compound, space group, system, functional, E_vac − EF [eV]
Al3AuTa2, "P6_3/mmc, No. 194", (21-30) surface plane, DFT-r2SCAN, 4.4